Calculated properties

crystal	space group	method	arithmetic mean of the Voigt and Reuss shear moduli [GPa]	VRH Young's modulus [GPa]	elastic modulus C11 [GPa]	elastic modulus C12 [GPa]	elastic modulus C13 [GPa]	elastic modulus C33 [GPa]
Sn2ZrBa3O9	P-3m1	PET-MAD-S 1.6 (machine-learned potential)	102.5	251.9	289.0	85.47	89.87	284.1